{"compound": "amorphous InGaZnO4", "system": "In atom (neighbours O at 2.05, 2.07, 2.13, 2.15 and 2.20 Å; nearest metal Zn at 3.03 Å; 4.75 Å from the defect) at an O vacancy (charge +1; the missing O was bonded to 2 In and 2 Zn; nearest metals In at 2.1 Å, Zn at 2.4 Å, In at 2.4 Å, Zn at 2.8 Å and Zn at 3.8 Å)", "method": "LAK on r2SCAN geometries", "remark": "a learned potential made the glass; it may ionize in a larger cell; this form is never the stable one in HSE06", "net s spin on the atom (in its PAW sphere) [electrons]": 0.006, "net p spin on the atom (in its PAW sphere) [electrons]": 0.001, "net d spin on the atom (in its PAW sphere) [electrons]": 0.000}